{"compound": "bare amorphous HfO2", "system": "top Hf atom (originally bonded to 5 O) carrying 2 OCH3 (the surface has 2 H on its O atoms), 1.19 nm² cell", "method": "r²SCAN+rVV10", "remark": "a state may be metastable; one patch of a glass that a learned potential made", "Bader charge of the Hf atom [e]": 2.70, "total Bader charge of the ligands [e]": -1.33, "outward displacement of the Hf atom [Å]": 0.17, "length of the Hf atom's shortest bond to the surface [Å]": 1.98, "number of the Hf atom's remaining bonds to the surface": 4}